Simulation summary

NaSnO(AsO4) (space group C2/c, #15) / r2SCAN meta-GGA / electron mass (at 10° from the normal to the ab plane): 0.36 m_e / electron mass (along b): 0.39 m_e / electron mass (at 10° from a): 0.42 m_e
C22H26O4 (space group P-1) / r2SCAN+rVV10 / mean Bader basin volume (C): 10.1 Å³ / mean Bader basin volume (H): 6.7 Å³ / mean Bader basin volume (O): 15.5 Å³
CrAu8Al2 (space group C2/m, #12) / r2SCAN meta-GGA / volume: 16.8 Å³ per atom
La2MoO5 (space group P4/m, #83) / r2SCAN+U / shear modulus: 49.8 GPa / Young's modulus: 133 GPa / Poisson ratio: 0.33 / density: 6.14 g/cm³ / hydrostatic bulk modulus: 130 GPa / universal anisotropy index: 0.17
TiRuPtCu (space group Pmmm) / r2SCAN meta-GGA / field gradient Vzz (Ti): -1.39 ×10²¹ V/m² / field gradient's asymmetry (Ti): 0.45 / quadrupole coupling size (Ti): 8.28 MHz / highest NQR line (Ti): 1.74 MHz / field gradient Vzz (Ru): -8.43 ×10²¹ V/m² / field gradient's asymmetry (Ru): 0.52
Ir2NiGe (space group Fmmm, #69) / r2SCAN meta-GGA / absorption of a small sphere in water (400 to 700 nm): 10 μm²/μm³ / absorption of a small sphere in water (700 to 1350 nm): 3.1 μm²/μm³
C14H26NiO6 (space group P-1, #2) / r2SCAN+rVV10 / elastic constant (C11): 31.4 GPa / elastic constant (C12): 9.3 GPa / elastic constant (C13): 8.9 GPa / elastic constant (C22): 17.8 GPa / elastic constant (C23): 9.5 GPa / elastic constant (C33): 18.0 GPa
C6H12MnN8O2 (space group C2/c, #15) / r2SCAN+rVV10 / electron mass (along c): 3.5 m_e / electron mass (along b): 4.2 m_e
ordered K0.625Na0.375I (space group R-3m, #166) / r2SCAN+rVV10 / nearest neighbours (Na–I): 3.28 Å / nearest neighbours (K–I): 3.40 Å
Ba3In2NpO9 (space group P-3m1) / r2SCAN meta-GGA / formation energy: -2.78 eV per atom
LiTlRuBr6 (space group P312) / r2SCAN+rVV10 / magnetic moment: 0.00 μB per atom
Ca2Pt2In3Ge (space group Cm) / r2SCAN meta-GGA / unscreened plasma energy of free electrons: 4.45 eV / least unscreened plasma energy over polarisations: 4.00 eV / lowest plasmon: 12.42 eV / plasmonic quality −ε1/ε2 at 633 nm: 0.15 / sunlight absorbed by an opaque piece: 42 % / daylight through a 10 nm film: 30 %
LaPdSi3 (space group P2/m, #10) / r2SCAN meta-GGA / colour CIELAB (L*): 76 / colour CIELAB (a*): -1 / colour CIELAB (b*): 1 / colour CIELAB (C*): 2
V2WSe4S2 (space group P3m1, #156) / r2SCAN+rVV10 / volume: 20.2 Å³ per atom
LiYRuH6 (space group F-43m, #216) / r2SCAN meta-GGA / mean Bader basin volume (Li): 3.8 Å³ / mean Bader basin volume (Y): 13.9 Å³ / mean Bader basin volume (Ru): 17.3 Å³ / mean Bader basin volume (H): 7.5 Å³
RbLiTiS3 (space group C2/c, #15) / r2SCAN meta-GGA / energy above hull: 0.0 meV/atom / cohesive energy: 4.22 eV/atom / density: 2.84 g/cm³